Computed values

hydroxylated rutile SnO2(110), with 4.7 terminal OH and 4.7 bridging OH per nm², reaction O-H* + MoF6 → O-MoF5* + HF, lateral cell area: 1.29 nm² / r²SCAN+rVV10 (remark: other bonds change too; sensitive to the slab's thickness) / H–F separation at the saddle point for the bond that forms: 1.01 Å / Mo–O separation at the saddle point for the bond that forms: 1.75 Å / dTS(O–H) of the bond cleaved in the reaction: 1.43 Å / dTS(Mo–F) of the bond cleaved in the reaction: 2.82 Å / lower bound on ν_imag of the transition state: 41 cm^-1 / ZPE(TS) − ZPE(separated reactants): -0.01 eV